We ran r2SCAN on rhombohedral Zn₂AlBiO₆ in #146 and found that its energy of formation is -1.76 eV/atom.
When rhombohedral Al₄Sb₃As in #166 (1.5 GPa) is calculated with r2SCAN, the volume is 21.7 Å³/atom.
We ran PET-OMat-S (machine-learned potential) on Cu2GaAlSe3S in P1 and found that its volume is 21.4 Å³/atom.
We ran TASK on trigonal RbPbTlBr₆ in #149 ((112̄0) plane strained biaxially by +1.5%) and found that its calculated smallest direct gap is 2.141 eV.